First-principles data

Crystal, Space group, Case, Theory, Remark, "Distance from the Ni atom to its nearest neighbour, Sb (charge -1) [Å]", Displacement of the Ni atom from the lattice site (charge -1) [Å]
GaAlSb2, P-4m2, "Ni on Al's site, an ordered alloy", DD-RSH-CAM, this charge state isn't settled, 2.64, 0.10